Simulation summary

With rev-vdW-DF2, we obtain for trigonal Ge2Al2Te5 (No. 164) (remark: doubtful) a density of states within about 0.2 eV of the Fermi level of 0.120 states/eV per atom.

With r2SCAN, we obtain for monoclinic ordered NiGe0.25Si0.75 (No. 6) ((001) biaxial strain, ε = +2%) a density of states within about 0.2 eV of the Fermi level of 0.257 states/eV per atom.

With optB88-vdW, we obtain for zinc-blende iron mononitride ([110] axis strained uniaxially by +0.8%) a density of states within about 0.2 eV of the Fermi level of 0.622 states/eV per atom, a mean Fermi velocity of 3.748 10⁵ m/s, an energy relative to the unstrained cell of 0.441 meV/atom and a uniaxial stress, positive in tension of 1.864 GPa.

Calculations on TiWN2 (P3m1) with LDA yield a density of states within about 0.2 eV of the Fermi level of 0.243 states/eV per atom and a mean Fermi velocity of 2.498 10⁵ m/s.

With PW91, we obtain for hexagonal Ni6BSi2 (No. 189) a density of states within about 0.2 eV of the Fermi level of 0.468 states/eV per atom.

With PBE+D3(BJ), we obtain for monoclinic TaWS2Se2 (No. 12) a density of states within about 0.2 eV of the Fermi level of 0.491 states/eV per atom.

Calculations on ZrWN2 (P-3m1) with optB86b-vdW yield a density of states within about 0.2 eV of the Fermi level of 0.293 states/eV per atom.

With LDA, we obtain for trigonal CdGe2SiTe5 (No. 156) a density of states within about 0.2 eV of the Fermi level of 0.605 states/eV per atom.

Calculations on a sheet of LaI2 (+1.6% biaxial strain in its plane) with PBEsol yield a density of states within about 0.2 eV of the Fermi level of 0.394 states/eV per atom, an energy relative to the unstrained cell of 5.525 meV/atom and a mean in-plane stress, positive in tension of 1.089 N/m.

With PBE, we obtain for ZrN (P63/mmc) a density of states within about 0.2 eV of the Fermi level of 0.344 states/eV per atom and a mean Fermi velocity of 5.677 10⁵ m/s.

With PW91, we obtain for orthorhombic PdRuSi2 (No. 26) (remark: doubtful) a density of states within about 0.2 eV of the Fermi level of 0.154 states/eV per atom.

With LAK, we obtain for trigonal CoPt3Al6 (No. 156) ((0001) biaxial strain, ε = +2.4%) a density of states within about 0.2 eV of the Fermi level of 0.338 states/eV per atom.